Simulation summary

crystal  space group  method  total spin moment M_spin with spin–orbit coupling (SOC) [μB per formula unit]
Ag2BiF6  Pmn21  r²SCAN  0.98